TiMoCo3Pt3 [P-4m2] was studied in PET-OMat-S (machine-learned potential), where its V/N equals 13.8 A^3/atom. LuAuSSe [C2/m] was studied in AM05, where its electron band mass equals 0.16 m0.